Calculated properties

With DFT (PBE), we obtain for B1 lanthanum arsenide ((110) plane strained biaxially by -0.5%) a ρ_calc of 6.012 g cm⁻³, a mean NN distance of 3.082 Å, a shortest La–neighbor distance in the first coordination shell of 3.082 Å, a distance from La to its farthest first-shell neighbor of 3.095 Å and an out-of-plane strain normal to (110) of 0.352 %.
Calculations on Mg3ZnSi4As8 (P1) with DFT (PBEsol) yield a ρ_calc of 3.841 g cm⁻³, a mean NN distance of 2.403 Å, an a of 6.567 Å, a lattice constant b of 6.828 Å, a unit cell dimension c of 8.196 Å and an average nearest-neighbor distance at the 2-coordinate As site of 2.364 Å.
Calculations on NbWC (P3m1) with DFT (PBE) yield a ρ_calc of 12.02 g cm⁻³, a mean NN distance of 2.147 Å, an a of 3.101 Å, a unit cell dimension c of 4.791 Å and an average nearest-neighbor distance at the 3-coordinate Nb site of 2.181 Å.
With DFT (PBEsol), we obtain for Pt2Co3Si10 (R-3m) a ρ_calc of 6.803 g cm⁻³, a mean NN distance of 2.313 Å, an a of 3.848 Å, a unit cell dimension c of 48.42 Å and an average nearest-neighbor distance at the 8-coordinate Pt site of 2.473 Å.